Simulation summary

ordered K$_{0.5}$Na$_{0.5}$ZnSb [P-3m1, No. 164] by PBEsol (remark: doubtful) -> low-frequency dielectric constant 20.0
Mo$_{3}$Rh [Immm, No. 71] by SG4 -> calculated energy band gap 0.00 eV
SrSiAs$_{2}$ [I-42d, No. 122] by PBEsol -> stiffness matrix element C13 31.25 GPa, stiffness matrix element C33 46.61 GPa, stiffness matrix element C44 17.66 GPa, Poisson's ratio (Voigt–Reuss–Hill average) 0.321, aggregate compressional wave velocity V$_{P}$ 4.124 km/s, isotropic aggregate V$_{S}$ 2.117 km/s
rhombohedral Ba₂LaO₆Ru [R3̄], (0001) plane strained biaxially by +1.5%, remaining dimensions unchanged by SevenNet-0 (machine-learned potential) (remark: not the ground state) -> wavenumber of the lowest-lying optical phonon at the Brillouin zone centre (negative if imaginary) 45.72 cm-1
NbGa$_{3}$ [I4/mmm, No. 139], -0.8% uniaxial deformation along [001] by PBEsol+DMFT -> calculated energy band gap 0.00 eV
SrSe4 [C2/c] by r2SCAN (remark: without LO-TO splitting) -> highest-frequency Γ mode without LO–TO splitting 235 cm-1
Ru2CuNi [Pmm2] by MS1 (remark: doubtful: it includes the strain energy of another functional's geometry) -> ΔE$_{f}$ 0.16 eV/atom
In4GaAsSb4 [R3m] by PET-OMat-S (machine-learned potential) -> average volume per atom 33.9 Å3/atom
ZnCrO$_{3}$ [R-3, No. 148] by r2SCAN -> average volume per atom 9.8 Å3/atom
SrAl$_{2}$O$_{4}$ [P2$_{1}$/m, No. 11] by SevenNet-0 (machine-learned potential) -> Hill shear modulus 74.90 GPa, Hill Young's modulus E$_{H}$ 190.0 GPa, Poisson's ratio (Voigt–Reuss–Hill average) 0.268, aggregate compressional wave velocity V$_{P}$ 7.453 km/s, isotropic aggregate V$_{S}$ 4.193 km/s, Debye temperature (elastic) 616.3 K
ordered GeSe$_{0.5}$Te$_{0.5}$ [R3m, No. 160], biaxially strained by +2% in the (0001) plane by rev-vdW-DF2 -> lattice constant a 4.065 angstrom, c-axis lattice parameter 22.90 angstrom, crystal density 5.349 g/cm3, avg. NN distance r$_{NN}$ 2.741 angstrom, shortest Te–X distance (X in the first shell) 2.816 angstrom, longest Te–neighbour distance in the first coordination sphere 2.816 angstrom
BeTe [F-43m] by r2SCAN -> ΔE$_{f}$ -0.47 eV/atom